Computed values

| Formula | Symmetry | Case | Method | Remark | γ_surf [J m⁻²] |
|---|---|---|---|---|---|
| GaAlNP | Cm | (010) face, d_slab = 7.0 Å | PET-OMAD-S (machine-learned potential) | - | 0.8 |
| MnFeCo₂ | P4mm | (110) face, d_slab = 5.1 Å | DFT-LDA | doubtful: it includes the strain energy of another functional's geometry | 4.1 |
| Ag₂InSn | P2₁/m | (010) face, d_slab = 7.4 Å | GGA-PBEsol | - | 0.6 |
| NiCuAl2 | P4/mmm | (110) surface, 4.1 Å film | WC | doubtful: it includes the strain energy of another functional's geometry | 1.5 |
| NbMoAs₄ | C2/m | (100) face, d_slab = 8.4 Å | r2SCAN+rVV10 | doubtful: it includes the strain energy of another functional's geometry | 0.6 |
| ZnSnBi₂ | R3m | (112̄0) face, d_slab = 6.9 Å | GGA-PBEsol | - | 0.4 |
| HfZr4N5 | I4/m | (001) surface, 4.5 Å film | PET-OMat-S (machine-learned potential) | - | 1.2 |
| cobalt titanate | R3̄ | (0001) face, d_slab = 9.3 Å | rigid-ion Morse (force field) | - | 1.0 |